When tetragonal PtCoGeSi in P4mm, tetragonal (keeping the PtTiGeSi lattice) is calculated with r2SCAN+SOC (remark: doubtful), the near-Fermi-level density of states (DOS, window half-width ≈ 0.2 eV) is 0.506 states/eV per atom.
We ran BLYP on orthorhombic Ta9Cu in Cmmm, orthorhombic and found that its near-Fermi-level density of states (DOS, window half-width ≈ 0.2 eV) is 1.220 states/eV per atom.
We ran rSCAN on rhombohedral Hg2Li2SrP2 in R-3m, rhombohedral and found that its near-Fermi-level density of states (DOS, window half-width ≈ 0.2 eV) is 0.553 states/eV per atom.
When tetragonal HfZrCN in P4mm, tetragonal is calculated with r2SCAN meta-GGA, the near-Fermi-level density of states (DOS, window half-width ≈ 0.2 eV) is 0.196 states/eV per atom.
When hexagonal U2Zr in P6/mmm, hexagonal is calculated with LDA+SOC, the near-Fermi-level density of states (DOS, window half-width ≈ 0.2 eV) is 2.070 states/eV per atom and the Fermi-surface average of vF is 1.722 10⁵ m/s.
We ran DFT (PBEsol) on tetragonal PtPd5As in P4/mmm, tetragonal ((001) in-plane biaxial strain of +0.75%) and found that its near-Fermi-level density of states (DOS, window half-width ≈ 0.2 eV) is 0.715 states/eV per atom, its E_strained − E_unstrained is 1.160 meV atom⁻¹ and its mean in-plane normal stress in the tension-positive convention is 1.625 GPa.
We ran DFT-LDA on NiAuAg4 in P4/mmm and found that its near-Fermi-level density of states (DOS, window half-width ≈ 0.2 eV) is 0.517 states/eV per atom.
We ran DFT (PBEsol) on tetragonal NiAg3 in P4/nmm, tetragonal (keeping the NiPt3 lattice) and found that its near-Fermi-level density of states (DOS, window half-width ≈ 0.2 eV) is 0.615 states/eV per atom, its spin polarization around the Fermi energy is -44.43 %, its maximum spin magnetic moment on a single atom is 0.405 μB and its M_orb for the most magnetic atomic species is 0.038 μB.